We ran PBE+D2 on Ti2NbCN2 (Immm, #71) and found that its density of states within about 0.4 eV of the Fermi energy is 0.377 states/eV per atom.